DFT results

Mg3Pd2In9 in Immm, No. 71 by r2SCAN → L* 88, a* value 0.00, CIELAB b* -1, colour coordinate C* (CIELAB) 1